Calculations on the (001) face of monoclinic Ta2Nb9 intermetallic (space group No. 12) (12.4 Å film) with DFT-PBEsol yield an E_surf of 2.76 J/m².
With DFT-PBEsol, we obtain for the (100) face of tetragonal Pu2Ni2Sn intermetallic (space group No. 127) (3.5 Å film) (remark: not the ground state) an E_surf of 1.49 J/m².
Calculations on the (110) face of tetragonal TaPd intermetallic (space group No. 129) (9.3 Å film) with DFT-PBEsol yield an E_surf of 2.35 J/m².
Calculations on the cubic Cs2PoAt6 (111) surface (space group No. 225) (13.8 Å film) with optB88-vdW (remark: doubtful: it includes the strain energy of another functional's geometry) yield an E_surf of 0.15 J/m².
Calculations on the scheelite-type RbO4I (001) surface (6.5 Å film) with DFT-PBEsol yield an E_surf of 0.14 J/m².
Calculations on the (11-20) face of rhombohedral Cu6Zn intermetallic (space group No. 148) (10.1 Å film) with DFT (r2SCAN) yield an E_surf of 1.76 J/m².
Calculations on the (100) surface of Ti2Co2Al (space group P4/mbm) (13.5 Å film) with DFT-PBEsol yield an E_surf of 2.36 J/m².
Calculations on the monoclinic SnGe3Se3Te (010) surface (space group No. 8) (10.1 Å film) with DFT-PBEsol yield an E_surf of 0.37 J/m².
Calculations on the (100) face of monoclinic Ru3Co3Ni2Al4 intermetallic (space group No. 10) (18.2 Å film) with hybrid DFT (HSE06) (remark: doubtful: it includes the strain energy of another functional's geometry) yield an E_surf of 2.02 J/m².
Calculations on the (101) surface of Mg2GeSe4 (space group I-42m) (10.5 Å film) with DFT-PBEsol yield an E_surf of 0.30 J/m².
With hybrid DFT (HSE06), we obtain for the (100) surface of PbTe2 (space group I4/mcm) (3.4 Å film) (remark: doubtful: it includes the strain energy of another functional's geometry) an E_surf of 0.37 J/m².
Calculations on the monoclinic MoTa2Ge2Si4 (001) surface (space group No. 5) (19.8 Å film) with DFT (r2SCAN) yield an E_surf of 1.98 J/m².